Calculated properties

- SeTeZr (#156), 2D sheet, 1 layer: PBE+D3(BJ) (remark: doubtful) work function 4.92 eV
- marcasite-type FeSe2, (010) surface, 11.6 Å film: PBE (remark: doubtful) work function 4.92 eV
- Fe2STe, 2D sheet: r2SCAN (remark: doubtful) work function 4.93 eV
- CdNa2Pb (#216), (110) surface, 8.0 Å film: r2SCAN+SOC work function 3.08 eV
- IrNiSi2 (#31), (100) surface, 5.2 Å film: vdW-DF-cx work function 4.97 eV
- VMnP (P4/nmm), (100) surface, 3.5 Å film: PBE work function 4.36 eV
- WReSe4 (Cm), sheet, 2 layers: optB88-vdW work function 4.30 eV
- trigonal Te (P3121), (10-11) surface, 17.9 Å film: PBEsol work function 5.22 eV; vs experiment: Te (P3121): work function 4.7 eV (contact potential)
- AsB2Sb (#160), (11-20) surface, 5.3 Å film: PBEsol work function 5.35 eV
- TaSiC2 (P63mc), (11-20) surface, 6.4 Å film: PBE work function 3.96 eV
- O4VW (#65), (010) surface, 10.3 Å film: PBE work function 4.96 eV
- orthorhombic As, 2D sheet, 5 layers: r2SCAN work function 4.37 eV; vs experiment: As (R-3m): work function 3.7 eV
- Sn2GeTe6, sheet: r2SCAN work function 5.24 eV
- Bi2InTl (#51), (100) surface, 9.7 Å film: revPBE work function 3.47 eV
- CsMnP (#129), (100) surface, 3.8 Å film: PBEsol work function 2.92 eV
- TiTaCAl (R3m), (11-20) surface, 6.1 Å film: optB88-vdW work function 3.83 eV
- BCV2 (#123), (110) surface, 4.2 Å film: LDA work function 4.89 eV
- Mg2Sb3 (#164), (11-20) surface, 9.6 Å film: PBE work function 4.06 eV
- NbP (#109), (110) surface, 4.7 Å film: LDA work function 4.88 eV
- fct FePt, (110) surface, 9.5 Å film: LDA work function 5.29 eV
- HfSi2Ti (#26), (010) surface, 15.4 Å film: PBE work function 3.93 eV
- WSTe (Pm), sheet, 1 layer: r2SCAN+rVV10 work function 4.54 eV
- Pt, (111) thin film, about 12 Å thick: PBEsol work function 5.80 eV
- WMoSi4 (Cmme), (110) surface, 3.9 Å film: PBE work function 4.85 eV